Calculated properties

Task: estimate the ωB97M-V//ωB97X-D3(BJ) result for the gas-phase dissociation MoOClBr⁻ → MoOBr⁻ + Cl (remark: not checked against measurements; a ground state's spin is unsure).
Answer: dissociation energy at 0 K 5.11 eV

Q: What does ωB97M-V//ωB97X-D3(BJ) give for the gas-phase dissociation TeMe(NHMe)⁺ → TeMe⁺ + NHMe (remark: not checked against measurements)?
A: The dissociation energy at 0 K is 2.91 eV.

Task: estimate the ωB97M-V//ωB97X-D3(BJ) result for the gas-phase dissociation B2Br4⁻ → BBr2⁻ + BBr2 (parent molecule: diboron tetrabromide) (remark: not checked against measurements).
Answer: dissociation energy at 0 K 4.84 eV

Task: estimate the ωB97M-V//ωB97X-D3(BJ) result for the gas-phase dissociation BMe(OMe)⁺ → B(OMe) + CH3⁺ (remark: not checked against measurements).
Answer: dissociation energy at 0 K 6.45 eV

Task: estimate the ωB97M-V//ωB97X-D3(BJ) result for the gas-phase dissociation BH(NMe2)⁺ → BH⁺ + NMe2 (remark: not checked against measurements).
Answer: dissociation energy at 0 K 8.07 eV

Task: estimate the ωB97M-V//ωB97X-D3(BJ) result for TiH₃⁻(g) → TiH₂⁻(g) + H(g) (remark: not checked against measurements; a ground state's spin is unsure).
Answer: dissociation energy at 0 K 3.19 eV

Task: estimate the ωB97M-V//ωB97X-D3(BJ) result for the gas-phase dissociation iBu⁻ → iPr⁻ + CH2 (parent molecule: isobutyl radical) (remark: not checked against measurements).
Answer: dissociation energy at 0 K 4.45 eV

Task: estimate the ωB97M-V//ωB97X-D3(BJ) result for AlF₂Cl⁻(g) → AlF₂⁻(g) + Cl(g) (remark: not checked against measurements).
Answer: dissociation energy at 0 K 3.95 eV

Q: What does ωB97M-V//ωB97X-D3(BJ) give for the gas-phase dissociation Zn(NHtBu)2⁺ → Zn(NHtBu) + NHtBu⁺ (rearranged) (remark: not checked against measurements)?
A: The dissociation energy at 0 K is 0.73 eV.

Task: estimate the ωB97M-V//ωB97X-D3(BJ) result for the gas-phase dissociation Me2SO⁺ → CH3SO⁺ + CH3 (parent molecule: dimethyl sulfoxide) (remark: not checked against measurements).
Answer: dissociation energy at 0 K 2.47 eV

Q: What does ωB97M-V//ωB97X-D3(BJ) give for SiF₂ClBr⁻(g) → SiF₂Cl⁻(g) + Br(g) (remark: not checked against measurements)?
A: The dissociation energy at 0 K is 2.06 eV.

Task: estimate the ωB97M-V//ωB97X-D3(BJ) result for Br⁻ formation from gas-phase InFBr⁻ by neutral loss of InF (remark: not checked against measurements).
Answer: dissociation energy at 0 K 1.22 eV